DFT results

When NdFeO3 [Pnma] (at 300 K) is calculated with r2SCAN+U, the lattice thermal conductivity within one 100 nm grain (a) is 3.4 W/(m K), the lattice thermal conductivity within one 100 nm grain (b) is 4.2 W/(m K) and the lattice thermal conductivity within one 100 nm grain (c) is 3.9 W/(m K).